{"formula": "silver ruthenium fluoride (AgRuF₇)", "sg": "P2₁/c, monoclinic", "xc": "DFT-r2SCAN", "mean Bader basin volume (Ag) [Å³]": 15.6, "mean Bader basin volume (Ru) [Å³]": 9.4, "mean Bader basin volume (F) [Å³]": 14.5}
{"formula": "Sr₂Zn₃Ga₂ intermetallic", "sg": "C2/m, monoclinic", "xc": "DFT-r2SCAN", "volume [Å³/atom]": 24.1}
{"formula": "C₂H₆Ag₂N₁₂", "sg": "C2/c, monoclinic", "xc": "r2SCAN+rVV10", "elastic constant (C44) [GPa]": 8.2, "elastic constant (C55) [GPa]": 7.6, "elastic constant (C66) [GPa]": 6.5, "elastic constant (C15) [GPa]": -0.2, "elastic constant (C25) [GPa]": -0.1, "elastic constant (C35) [GPa]": 1.2}
{"formula": "francium aluminum sulfide (FrAlS₂)", "sg": "C2/c, monoclinic", "xc": "DFT-HSE06", "theoretical least direct gap [eV]": 4.34, "theoretical band gap with spin-orbit coupling [eV]": 4.32, "theoretical least direct gap with spin-orbit coupling [eV]": 4.33}